Relaxed structures from a DFT study of these cases:
- bulk wurtzite Al0.67Sc0.33N; ordered alloy with zigzag chains of the rarer cation, at -1% biaxial strain in its (0001) plane
- bulk bcc Mo; stress-free
- a shorted capacitor of wurtzite Al0.67Sc0.33N (0001) between Mo(110) electrodes; 8 cation planes thick, ordered alloy with zigzag chains of the rarer cation, at -1% biaxial strain, bcc Mo strained to fit the film, abrupt single-domain model

They can include metastable forms, forms that only their symmetry keeps from distorting, and reference structures, such as a clean host or a free molecule. Many lattices were held, and may come from another functional. Learned potentials proposed many of the starting structures, and made any amorphous part.

A periodic stack of film and electrode (48 Al, 60 Mo, 72 N and 24 Sc atoms), relaxed in r2SCAN+rVV10 with its third lattice vector free:
204
Lattice="5.5801 0 0 -2.79 14.568 0 -0.9413 -2.1759 31.7614" pbc="T T T"
Al 0.094 6.631 -0.003
Al 3.009 8.113 0.022
N 2.91 1.889 1.813
N 0.143 3.173 1.772
N 3.079 11.639 1.829
N 0.282 12.846 1.803
N 0.196 6.737 1.876
N 3.054 8.01 1.9
N -0.083 0.129 2.039
N 2.679 4.926 2.086
N 0.026 9.799 2.092
Sc 2.006 0.047 2.283
Sc -0.82 4.974 2.315
Sc 2.115 9.818 2.354
Al 4.683 1.778 2.453
Al 1.875 3.282 2.491
Al 1.954 6.616 2.486
Al -0.79 8.152 2.539
Al -0.762 11.464 2.487
Al 1.997 13.011 2.48
N 4.623 1.888 4.319
N 1.906 12.905 4.348
N 1.824 3.169 4.351
N 1.887 6.728 4.372
N -0.882 8.068 4.407
N -0.878 11.573 4.357
N 2.111 0.084 4.461
N -0.7 4.971 4.525
N 2.15 9.82 4.53
Sc 0.051 0.129 4.843
Al 2.873 1.744 4.948
Sc 2.814 4.94 4.867
Sc 0.094 9.821 4.909
Al 0.072 3.303 4.965
Al 0.124 6.612 4.988
Al 2.924 8.156 4.986
Al 2.936 11.478 4.974
Al 0.135 13.022 4.955
N 2.961 1.849 6.827
N 0.167 3.187 6.838
N 0.201 12.921 6.829
N 0.195 6.716 6.875
N 2.984 8.058 6.87
N 2.995 11.578 6.853
N -0.035 0.11 6.998
N 2.737 4.951 7.054
N -0.005 9.814 7.112
Sc 2.014 0.098 7.41
Sc -0.772 4.948 7.386
Sc 2.066 9.82 7.445
Al 4.725 1.753 7.459
Al 1.932 3.279 7.456
Al 1.958 6.622 7.489
Al -0.835 8.142 7.49
Al -0.819 11.499 7.464
Al 1.961 13.025 7.452
N 4.649 1.855 9.338
N 1.859 3.169 9.334
N -0.911 11.61 9.334
N 1.874 12.927 9.33
N 1.882 6.731 9.384
N -0.938 8.035 9.381
N -0.686 4.942 9.535
N 2.09 0.099 9.554
N 2.127 9.826 9.647
Sc 0.015 9.829 9.83
Sc 0.032 0.114 9.939
Sc 2.823 4.924 9.865
Al 2.894 1.756 9.985
Al 0.105 3.275 9.975
Al 0.107 6.601 9.961
Al 2.903 8.143 10.046
Al 2.923 11.531 9.973
Al 0.122 13.021 9.987
N 0.182 6.701 11.828
N -2.575 11.651 11.84
N 2.975 1.856 11.857
N 0.18 3.179 11.852
N 0.212 12.904 11.862
N 2.739 4.92 12.008
N 2.967 8.059 12.009
N -0.072 9.831 11.96
N -0.041 0.123 12.084
Sc 1.98 9.927 12.268
Sc 2.032 0.098 12.444
Sc -0.777 4.934 12.395
Al 1.916 6.534 12.441
Al -0.761 8.164 12.438
Al -0.858 1.772 12.525
Al 1.936 3.267 12.502
Al -0.833 11.487 12.489
Al 1.958 13.036 12.521
N 1.873 6.686 14.328
N -0.866 8.05 14.335
Al 2.899 8.177 14.317
N -0.947 1.88 14.399
N 1.863 3.176 14.377
N -0.895 11.542 14.364
N 1.885 12.883 14.384
N -0.663 4.963 14.517
N 2.113 9.817 14.455
N 2.115 0.086 14.571
Sc 0.033 0.104 14.934
Sc 2.856 4.934 14.926
Al 0.105 3.297 15.024
Al 0.129 6.604 15.014
Sc 0.064 9.802 14.987
Al -2.655 11.457 15.014
Al 0.119 12.989 15.027
Al 2.878 1.755 15.07
N 0.168 3.189 16.902
N 0.244 6.738 16.875
N -2.581 11.541 16.897
N 0.185 12.864 16.889
N -0.089 0.085 17.017
N 2.922 1.862 16.968
N 2.804 4.956 16.988
N -0.053 9.77 17.079
Sc 1.972 0.049 17.56
Al -0.87 1.731 17.561
Al 1.923 3.353 17.627
Sc -0.74 4.94 17.562
Al -0.805 11.44 17.633
Al 1.953 13 17.558
Sc 1.991 9.914 17.698
Al 1.894 6.371 17.77
Al -0.619 8.144 17.78
N 3.046 7.969 18.407
Mo -0.848 -0.011 20.074
Mo 2.839 2.33 20.135
Mo 0.087 2.458 20.139
Mo 0.947 12.158 20.125
Mo 0.967 4.88 20.202
Mo -1.034 7.253 20.188
Mo 1.798 7.271 20.203
Mo -2.707 9.624 20.249
Mo 0.038 9.765 20.204
Mo -1.902 12.099 20.164
Mo 3.676 4.814 20.284
Mo 1.887 -0.062 20.353
Mo -0.024 -1.247 22.398
Mo 2.804 -1.233 22.414
Mo 0.932 1.21 22.385
Mo 3.774 1.203 22.364
Mo -0.932 3.619 22.377
Mo 1.863 3.61 22.414
Mo -0.015 6.052 22.437
Mo 2.782 6.063 22.411
Mo -1.875 8.481 22.425
Mo 0.899 8.476 22.396
Mo -0.926 10.915 22.384
Mo 1.842 10.918 22.397
Mo -0.91 -0.016 24.633
Mo 1.896 -0.026 24.623
Mo 0.018 2.404 24.63
Mo 2.808 2.409 24.626
Mo 0.93 4.838 24.615
Mo -2.8 9.697 24.633
Mo -1.871 12.117 24.636
Mo -1.864 4.829 24.655
Mo -0.955 7.257 24.67
Mo 1.831 7.263 24.652
Mo -0.028 9.69 24.67
Mo 0.927 12.108 24.653
Mo -0.889 3.635 26.838
Mo 0.045 -1.215 26.88
Mo 2.803 -1.22 26.867
Mo 0.978 1.207 26.872
Mo 3.78 1.182 26.895
Mo 1.882 3.617 26.865
Mo -0.029 6.048 26.895
Mo 2.698 6.03 26.906
Mo -1.945 8.465 26.917
Mo 0.899 8.505 26.923
Mo -0.966 10.891 26.928
Mo 1.835 10.92 26.875
Mo -0.965 7.197 28.936
Mo 0.201 2.269 29.027
Mo 3.069 2.489 29.046
Mo 0.984 12.008 28.966
Mo -1.911 4.856 29.054
Mo -0.886 -0.092 29.154
Mo 2.053 0.041 29.177
Mo 0.931 4.724 29.196
Mo -0.201 9.694 29.203
Mo -2.793 9.763 29.158
Mo -1.776 12.27 29.172
Mo 1.581 7.327 29.258
N 0.627 0.849 30.809
N 0.998 10.678 30.886
N 3.459 -0.222 30.987
N -1.779 5.908 30.995
N -1.735 9.376 31.025
N 0.939 4.555 31.27
N -1.796 2.846 31.48
N 1.321 7.606 31.498
N -1.71 12.406 31.485
Sc 4.595 -2.02 31.614
Sc 1.734 2.701 31.643
Al 1.766 -0.467 31.742
Al -1.048 1.165 31.68
Sc -0.761 7.622 31.689
Al 2.064 9.282 31.736
Al -0.781 10.826 31.706
